First-principles data

Crystal & Space group & System & Theory & Remark & Result \\
\hline
GaN (gallium mononitride) & - & Pt incorporated on the Ga sublattice ($\mathrm{Pt_{Ga}}$), charge -1, spin 1, about C3v symmetry, nucleus: Ga with 4 N at 1.90 to 1.96 Å, 3.42 Å from the atom with the most spin, mean of 3 alike & PBEsol on HSE06 geometries & the isotropic part lacks core polarization & Fermi contact term for ⁶⁹Ga -15.7 MHz; ⁶⁹Ga anisotropic hyperfine parameter b (A∥ = a + 2b) 0.62 MHz \\
W_Cu substitutional defect at the Σ5(210)[001] STGB in fcc Cu & - & 0.14 nm² of GB area per W atom, stretched perpendicular to the GB plane at 0 K, in-plane lattice parameters fixed, bicrystal of 30 sites, 3.6 Å minimum width, GBs 12 Å apart, strain measured from the undoped bicrystal length, tension taken as positive & DFT (r2SCAN) & not fully relaxed & axial stress at an applied strain of 27% 14.7 GPa \\
first transition state in the aqueous cleavage of the Si-Ge bond of Si(OH)2-Ge on an edge of a ten-atom cage cut from silicon and capped with H, as on a (100) face, with Si elsewhere (a cluster model of SiGe) by HF2⁻ & - & 3 further explicit waters, etchant at 1 mol/L, associative path; at this point: Si-F forms & B3LYP-D4/C-PCM & - & length of the Si–Ge bond to the leaving group 2.448 angstrom; imaginary-mode frequency ν$_i$ (magnitude) 143 1/cm; bond-forming Si–F distance 2.201 angstrom; angle θ between the incipient bond and the bond to the leaving group (LG) 174 deg \\
α-cristobalite SiO2(101) with 4.9 single silanols per nm² & - & band of the bend of OH bonded to Si (mixed with the Si-O stretch of OH bonded to Si; motion of the slab's own bonds; the lower in wavenumber of 2 such; 2 modes per cell) at the reacting site before the step O-HfCl3* + glycol → O-HfCl2(OCH2CH2OH)* + HCl (earlier: HfCl4 binds at O-H and loses Cl as HCl), 1.6 nm² cell & r²SCAN+rVV10 & not checked against measurements; less sure, as it couples to atoms that were held & surface-normal component of the infrared intensity per cell 57 km/mol \\
Al(CH3)2Cl adsorbed on Al-terminated RuAl(100) precovered with 6.5 CH3 per nm² & - & 1.07 nm² cell & RPBE//rev-vdW-DF2 & a rough estimate, and no saddle & penetration energy of the molecule through the preadsorbed layer vs. gas phase 0.95 eV \\
amorphous In-Ga-Zn-O (In:Ga:Zn = 2:3:1) & - & Ga atom (bonded to 4 O; 2.86 Å from the defect) at interstitial H (charge +1; as a hydroxyl; nearest metals Ga at 2.3 Å, Ga at 2.5 Å, Ga at 2.5 Å, Ga at 2.9 Å and Zn at 3.0 Å) & HSE06 on r²SCAN geometries & such values missed their lab check; a learned potential made the glass; includes a lasting rearrangement of the glass & ⁷¹Ga NMR quadrupolar coupling parameter C_Q -25.8 MHz \\
bare monoclinic-phase HfO$_2$ (001) substrate & - & Al atom (in C4H10Al; bonded to 2 C, and to 2 O of the surface) of reacted AlEt3 (split into C4H10Al (on Hf and O) and C2H5 (on Hf)), coverage 0.95 × 10¹⁴ cm⁻² & r²SCAN on r²SCAN+rVV10 geometries & the surface is metastable, as it has a lower form; other products may be lower & net Bader charge of the aluminum atom in the ground state 2.36 e; Bader charge on Al in the core-hole state, including the charge of the hole 2.53 e; adsorbate's uptake of Bader electrons in response to core ionisation (overstates the charge transfer) 0.30 \\
orthorhombic antipolar Hf$_{0.5}$Zr$_{0.5}$O$_2$ (space group No. 61, Pbca) containing titanium on 12.5% of its cation sites & - & polar-phase (001) in-plane lattice, ε$_∥$ = 0%, this phase in its lowest-energy epitaxial orientation, single quasirandom Hf$_{14}$Zr$_{14}$Ti$_4$O$_{64}$ supercell & r²SCAN+rVV10 & - & V per cation 32.51 Å3; average biaxial film stress σ$_f$ (compressive negative) -0.3 GPa \\
Al$_2$O$_3$ film on the As-terminated GaAs(001) substrate & - & As atom (bonded to 2 Ga at 2.39 to 2.48 Å and 1 Al at 2.56 Å; 4.8 Å from the defect's centre; 0.7 Å into the GaAs from the interface) at an As dangling bond (backed by two Ga and one Al) (charge -1; 0.7 Å into the GaAs from the interface) in a stack & HSE06 ΔSCF & atoms' shifts narrowly missed their lab check; one small model of the interface & XPS binding-energy shift of As 3d from the same atom's defect-free value -0.21 eV \\
an O vacancy near the interface of nitrided SiO2 on Si(001) & - & 0.9 Å into the Si from interface 1, at a site bonded to 2 Si & TASK & one site in one model; shallow levels aren't counted & single stable charge state over the full range of E$_F$ in the Si gap 0.00 e \\
bare AlN (10$\bar{1}$0) substrate & - & C atom (in C2H5; bonded to 2 H and C, and to Al of the surface) of the adsorbed product of the step ZnEt2 → ZnEt* + Et*, coverage 1.08 × 10¹⁴ cm⁻² & PBEsol ΔSCF on r²SCAN+rVV10 geometries & its lab check passed, but had no case like this; the product may have lower forms & C 1s binding energy (referenced to the vacuum level of the adsorbate-free surface, calibrated to one measured line) 288.44 eV \\
β-Si3N4 & P63/m & Ti on Si's site next to a vacancy of N, on the N site with 3 Si neighbours at a mean 1.73 Å, net spin 0 μB at charge +3 and 1 μB at charge +2, in a metastable form at charge +3 & DFT (r2SCAN) & one charge is never the lowest (negative U); one charge would lose its carrier to a band; this method missed its lab check & (+3/+2) CTL above the VBM -0.31 eV; (+3/+2) CTL below the CBM 5.30 eV \\
the reaction N2H4* → 2 NH2* on Mo(110) precovered with 2.3 acac per nm² & - & 1.75 nm² cell, acac: acetylacetonate & harmonic transition-state theory on optB88-vdW//rev-vdW-DF2 & the same calculation in rev-vdW-DF2 missed its lab check on clean surfaces' barriers; the layer rearranges into a lower form than its reference; the layer has a lower arrangement that the search missed & log10(k$_{rev}$/s⁻¹) at 300 °C, per site at unit coverages -10.4 \\
alpha-Al2O3 & R-3c & Ni on Al's site, charge -2, spin 1/2, about C1 symmetry, nucleus: O with 3 Al at 1.79 to 1.88 Å and 1 Ni at 1.97 Å, 1.97 Å from the atom with the most spin & hybrid DFT (HSE06) & - & ¹⁷O A$_{iso}$ -19.9 MHz; anisotropic part b of the ¹⁷O hyperfine interaction (A∥ = a$_{iso}$ + 2b) -4.36 MHz; ¹⁷O nuclear quadrupole coupling e²Qq/h 1.83 MHz; electric field gradient asymmetry parameter 0.78; Voronoi atomic spin population ρ 0.018 electrons; s-orbital spin population in the atom's PAW sphere 0.002 electrons \\
H$_3$PO$_4$-mediated Si–N bond cleavage in the Si(OH)$_3$-NH$_2$ cluster model of SiN_x in water & - & no added explicit waters, c(etchant) = 1 mol dm⁻³, via an associative pathway & LC-ωPBE-D3(BJ)/SMD//B3LYP-D4 & this method missed its lab check; ωB97M-V's Si-N barriers are far below those from measured etch rates & Gibbs free energy barrier at 25 °C (largest rise from the reactants or any preceding minimum) 28.3 kJ mol⁻¹; log10 of the Eyring rate constant per bond (s⁻¹) at 25 °C and 1 M etchant 7.8 \\
Al on Zn's site with added H near the interface of amorphous Al2O3 on ZnO(11-20) & - & at a depth of 2.3 Å in the ZnO from interface 1 & hybrid DFT (HSE06) & one site in one model; shallow levels aren't counted & charge state stable throughout the band gap of ZnO 2 e \\